Crystal	Symmetry	System	Functional	Remark	Result
ZrCu3	P63/mmc	-	HSE06 hybrid DFT	-	electronic DOS in a window of about ±0.2 eV centered on the Fermi energy 0.655 states/eV per atom
W₂Co₃Al	Cmmm	-1.2% (001) biaxial strain	TM	-	electronic DOS in a window of about ±0.2 eV centered on the Fermi energy 0.745 states/eV per atom
TiTaMnNi	F4̄3m	-	rMS-RPBEl	-	electronic DOS in a window of about ±0.2 eV centered on the Fermi energy 1.124 states/eV per atom; mean magnitude of the group velocity on the Fermi surface 2.803 10⁵ m/s
Zr₂FeHg	P4/mmm	-	HSE06 hybrid DFT	doubtful: it relaxed to a cell whose proportions differ from the given one's by over 8%	electronic DOS in a window of about ±0.2 eV centered on the Fermi energy 0.456 states/eV per atom; spin polarisation near the Fermi level -1.15 %; highest spin magnetic moment among all atomic sites 2.763 μB
TaCuGe	P6₃/mmc	-	HSE06 hybrid DFT	-	electronic DOS in a window of about ±0.2 eV centered on the Fermi energy 0.527 states/eV per atom; elastic stiffness coefficient c11 105.4 GPa; elastic stiffness coefficient c12 290.2 GPa; elastic stiffness coefficient c13 146.3 GPa; elastic stiffness coefficient c33 258.6 GPa; elastic stiffness coefficient c44 93.38 GPa
VNbW₂C₂	Pm	in the TaNbW₂C₂ lattice	HISS	-	electronic DOS in a window of about ±0.2 eV centered on the Fermi energy 0.371 states/eV per atom
CaAg3Ga2	Cmmm	+2% biaxial strain in the (001) plane, other dimensions held	rev-vdW-DF2	-	electronic DOS in a window of about ±0.2 eV centered on the Fermi energy 0.367 states/eV per atom; mean in-plane stress (negative in compression) 2.680 GPa
HfRh₂Ni	P4/mmm	-	TASK	-	electronic DOS in a window of about ±0.2 eV centered on the Fermi energy 0.994 states/eV per atom; mean magnitude of the group velocity on the Fermi surface 3.298 10⁵ m/s
TiTaSi₂	P2/m	in the TiTaAl₂ lattice	r2SCAN meta-GGA	-	electronic DOS in a window of about ±0.2 eV centered on the Fermi energy 0.745 states/eV per atom; mean magnitude of the group velocity on the Fermi surface 4.439 10⁵ m/s
CdAgZn	P6̄m2	-	r2SCAN meta-GGA	-	electronic DOS in a window of about ±0.2 eV centered on the Fermi energy 0.226 states/eV per atom; mean magnitude of the group velocity on the Fermi surface 11.98 10⁵ m/s
RuTiAl	I4mm	-	AM05	-	electronic DOS in a window of about ±0.2 eV centered on the Fermi energy 1.120 states/eV per atom; mean magnitude of the group velocity on the Fermi surface 1.774 10⁵ m/s; spin polarisation near the Fermi level -2.94 %; highest spin magnetic moment among all atomic sites 0.333 μB
TiMo₅	Cmmm	-	r²SCAN+SOC	-	electronic DOS in a window of about ±0.2 eV centered on the Fermi energy 0.444 states/eV per atom
VMoSb₄	Cm	-	OFR2	-	electronic DOS in a window of about ±0.2 eV centered on the Fermi energy 0.508 states/eV per atom
Rh2ZnIn	P4/mmm	-	SCAN+rVV10	-	electronic DOS in a window of about ±0.2 eV centered on the Fermi energy 0.299 states/eV per atom; mean magnitude of the group velocity on the Fermi surface 6.691 10⁵ m/s
cubic zirconium nitride	-	-1.6% (110) biaxial strain	AM05	-	electronic DOS in a window of about ±0.2 eV centered on the Fermi energy 0.324 states/eV per atom; mean magnitude of the group velocity on the Fermi surface 10.20 10⁵ m/s
MgTiPtIr	F-43m	-	r²SCAN+SOC	-	electronic DOS in a window of about ±0.2 eV centered on the Fermi energy 0.651 states/eV per atom; mean magnitude of the group velocity on the Fermi surface 4.108 10⁵ m/s